DFT results

Crystal  Space group  Functional  Result
MgZnSnF6  P312, trigonal  r2SCAN  nearest neighbours (Mg–F) 1.99 Å; nearest neighbours (Zn–F) 2.03 Å; nearest neighbours (Sn–F) 2.42 Å
Ca2RhAl3  P63/mmc, hexagonal  r2SCAN  nearest neighbours (Al–Al) 2.67 Å; nearest neighbours (Rh–Al) 2.69 Å; nearest neighbours (Ca–Al) 3.16 Å
Ti3FeAl3Si2  P-62m  r2SCAN  nearest neighbours (Fe–Al) 2.43 Å; nearest neighbours (Al–Si) 2.47 Å; nearest neighbours (Ti–Fe) 2.53 Å
Nb6NiGa2  P-62m  r2SCAN  nearest neighbours (Nb–Ni) 2.49 Å; nearest neighbours (Nb–Ga) 2.70 Å
Li3CrCl6  R-3, rhombohedral  r²SCAN+U  nearest neighbours (Cr–Cl) 2.35 Å; nearest neighbours (Li–Cl) 2.45 Å
Na2HfSeS2  C2/m, monoclinic  r2SCAN  nearest neighbours (Hf–S) 2.53 Å; nearest neighbours (Hf–Se) 2.72 Å; nearest neighbours (Na–Se) 2.78 Å; nearest neighbours (Na–S) 2.79 Å
CuPSe3  R-3, rhombohedral  r²SCAN+rVV10  nearest neighbours (P–Se) 2.19 Å; nearest neighbours (Cu–Se) 2.59 Å
CoPtTe4  C2/m  r²SCAN+rVV10  nearest neighbours (Co–Te) 2.54 Å; nearest neighbours (Pt–Te) 2.67 Å
β-K2Te2  P63/mmc, hexagonal  r²SCAN+rVV10  nearest neighbours (Te–Te) 2.81 Å; nearest neighbours (K–Te) 3.50 Å
CuZn5  Pmma, orthorhombic  r2SCAN  nearest neighbours (Cu–Zn) 2.59 Å; nearest neighbours (Zn–Zn) 2.61 Å
C20H20F4N8O10  P-1, triclinic  r²SCAN+rVV10  nearest neighbours (H–N) 1.02 Å; nearest neighbours (C–H) 1.09 Å; nearest neighbours (C–O) 1.23 Å; nearest neighbours (C–F) 1.34 Å
RaCuSi2O6  I4/mmm, tetragonal  r2SCAN  nearest neighbours (Si–O) 1.61 Å; nearest neighbours (Cu–O) 1.93 Å; nearest neighbours (Ra–O) 2.97 Å
Rb3NdTm2O6  C2/m, monoclinic  r2SCAN  nearest neighbours (Tm–O) 2.28 Å; nearest neighbours (Nd–O) 2.40 Å; nearest neighbours (Rb–O) 2.85 Å
Y2Cu3Au  Imm2  r2SCAN  nearest neighbours (Cu–Cu) 2.33 Å; nearest neighbours (Cu–Au) 2.50 Å; nearest neighbours (Y–Cu) 2.98 Å
LiFe(SO4)2  P21, monoclinic  r²SCAN+U  nearest neighbours (S–O) 1.43 Å; nearest neighbours (Li–O) 1.86 Å; nearest neighbours (Fe–O) 1.99 Å
SrLaMnFeO6  Pmma, orthorhombic  r²SCAN+U  nearest neighbours (Mn–O) 1.89 Å; nearest neighbours (Fe–O) 1.92 Å; nearest neighbours (La–O) 2.46 Å; nearest neighbours (Sr–O) 2.49 Å